formula, symmetry, system, theory, remark, result
4H-carborundum, -, "C_i, net magnetization 2 μB (q = 0), 1 μB (q = -1), metastable geometry for q = 0", HSE06 + one-dimensional multiphonon theory, "such values missed their lab check badly, and real capture can be far faster", "electron capture cross section by direct multiphonon emission at 300 K for the defect in charge state 0 9.9e-15 cm²; electron capture cross section by direct multiphonon emission at 150 K for the defect in charge state 0 1.6e-14 cm²; electron capture cross section by direct multiphonon emission at 450 K for the defect in charge state 0 7.3e-15 cm²; Cn (300 K, direct multiphonon capture, defect charge q = 0 before capture) 2e-07 cm³/s; thermal activation energy of σn near 300 K, electron capture at q = 0 -0.02 eV"
α-quartz silicon(IV) oxide, -, "Na_i, net magnetization 1 μB (q = 0), 0 μB (q = -1), metastable geometry for q = -1", r²SCAN + one-dimensional multiphonon theory with HSE06 coupling, "one charge is never the lowest (negative U); one vibration describes it poorly; near or past the s-wave limit, so it only shows fast capture; such values missed their lab check badly, and real capture can be far faster", electron capture cross section by direct multiphonon emission at 300 K for the defect in charge state 0 9.1e-18 cm²
wurtzite gallium mononitride, -, "Rh_Ga, total magnetic moment 2 μB for q = 0 and 3 μB for q = -1", DD-r²SCAN + one-dimensional multiphonon theory with HSE06 coupling, "from an extrapolated curve; other routes probably dominate; depends on where the coupling is taken; such values missed their lab check badly, and real capture can be far faster", "direct multiphonon hole capture cross-section at 300 K, charge state -1 4.1e-22 cm²"
monoclinic hafnium(IV) oxide, P21/c, "P_O, O site, CN = 4 (Hf), d_avg = 2.20 Å, M = 0 μB (q = +5), 1 μB (q = +4), metastable at q = +5", HSE06 + one-dimensional multiphonon theory, "it has rearranged away from the named sites; one charge is never the lowest (negative U); an unsure charge correction; the carrier moves to other atoms on the way, and a lower barrier may exist; one vibration describes it poorly; other routes probably dominate; depends on where the coupling is taken; such values missed their lab check badly, and real capture can be far faster", "electron capture cross section by direct multiphonon emission at 300 K for the defect in charge state +5 1e-17 cm²; electron capture cross section by direct multiphonon emission at 150 K for the defect in charge state +5 1.2e-17 cm²; electron capture cross section by direct multiphonon emission at 450 K for the defect in charge state +5 1.6e-17 cm²; Cn (300 K, direct multiphonon capture, defect charge q = +5 before capture) 9.4e-11 cm³/s; thermal activation energy of σn near 300 K, electron capture at q = +5 0.01 eV"
indium gallium zinc oxide, P2/m, "V_O-V_Ga pair, cation-ordered model, O sublattice site surrounded by 2 Ga + 2 Zn at 2.03 Å on average, spin moment 1 μB at charge +2 and 2 μB at charge +1, higher-energy local minimum at charge +1", r²SCAN + one-dimensional multiphonon theory with HSE06 coupling, "one charge is never the lowest (negative U); a lower electronic state was found; one charge would lose its carrier to a band; from an extrapolated curve; other routes probably dominate; such values missed their lab check badly, and real capture can be far faster", electron capture cross section by direct multiphonon emission at 300 K for the defect in charge state +2 1.5e-17 cm²
beta-gallium sesquioxide, C2/m, "V_O, O site, CN = 3 (Ga), d_avg = 1.91 Å, M = 0 μB (q = +2), 1 μB (q = +1), metastable at q = +2", HISS + one-dimensional multiphonon theory with HSE06 coupling, "one charge is never the lowest (negative U); one vibration describes it poorly; from an extrapolated curve; other routes probably dominate; near or past the s-wave limit, so it only shows fast capture; such values missed their lab check badly, and real capture can be far faster", electron capture cross section by direct multiphonon emission at 300 K for the defect in charge state +2 1.9e-12 cm²
monoclinic ZrO2, P21/c, "Re on Zr's site, net spin 1 μB at charge -2 and 0 μB at charge -3", HISS + one-dimensional multiphonon theory with HSE06 coupling, "one charge is never the lowest (negative U); the spin is unsure; one vibration describes it poorly; such values missed their lab check badly, and real capture can be far faster", electron capture cross section by direct multiphonon emission at 300 K for the defect in charge state -2 1e-22 cm²
diamond cubic elemental silicon, -, "Ni_i-S_Si pair, total magnetic moment 0 μB for q = +2 and 1 μB for q = +1", HSE06 + one-dimensional multiphonon theory, "other routes probably dominate; such values missed their lab check badly, and real capture can be far faster", "direct multiphonon hole capture cross-section at 300 K, charge state +1 5.1e-19 cm²; direct multiphonon hole capture cross-section at 150 K, charge state +1 6.8e-21 cm²; direct multiphonon hole capture cross-section at 450 K, charge state +1 4.5e-18 cm²; direct multiphonon hole capture coefficient at 300 K for the defect in charge state +1 8e-12 cm³/s; thermal activation energy of σp near 300 K, hole capture by the defect in charge state +1 0.15 eV"
beta-Si3N4, P63/m, "Ge on Si's site next to a vacancy of N, on the N site with 3 Si neighbours at a mean 1.74 Å, net spin 1 μB at charge -2 and 0 μB at charge -3, in a metastable form at charge -3", r²SCAN + one-dimensional multiphonon theory with HSE06 coupling, "other routes probably dominate; the repulsion is overstated; such values missed their lab check badly, and real capture can be far faster", electron capture cross section by direct multiphonon emission at 300 K for the defect in charge state -2 6e-23 cm²
cubic indium monophosphide, F-43m, "Ga_P, total magnetic moment 2 μB for q = 0 and 1 μB for q = -1", DD-r²SCAN + one-dimensional multiphonon theory with HSE06 coupling, "the spin is unsure; the carrier changes its orbital on the way; from an extrapolated curve; other routes probably dominate; depends on where the coupling is taken; such values missed their lab check badly, and real capture can be far faster", electron capture cross section by direct multiphonon emission at 300 K for the defect in charge state 0 8.2e-22 cm²
bixbyite diindium trioxide, Ia-3, "Cr_In, In site, CN = 6 (O), d_avg = 2.18 Å, M = 2 μB (q = +1), 3 μB (q = 0), metastable at q = +1", r²SCAN + one-dimensional multiphonon theory with HSE06 coupling, "the host also self-traps holes; from an extrapolated curve; near or past the s-wave limit, so it only shows fast capture; such values missed their lab check badly, and real capture can be far faster", "direct multiphonon hole capture cross-section at 300 K, charge state 0 1.8e-14 cm²"